When Ti₄GaC₂ (#63) is calculated with r²SCAN, the average Ti Bader charge is 1.41 e, the average Ga Bader charge is -1.53 e and the average C Bader charge is -2.06 e.
When Zn₂SiAs₃ (#44) is calculated with r²SCAN, the average Zn Bader charge is 0.56 e, the average Si Bader charge is 1.43 e and the average As Bader charge is -0.85 e.
When In5Ga2 (P4/mbm) is calculated with r²SCAN, the average In Bader charge is 0.05 e and the average Ga Bader charge is -0.13 e.
We ran r²SCAN on LaMgRhIn₃ (#51) and found that its average La Bader charge is 1.38 e, its average Mg Bader charge is 1.52 e, its average Rh Bader charge is -1.62 e and its average In Bader charge is -0.43 e.